First-principles data

NbW5 (P-1); r²SCAN; density of states within about 0.4 eV of the Fermi energy: 0.379 states/eV per atom; highest Gamma-point phonon wavenumber of the calculated cell: 278.1 cm⁻¹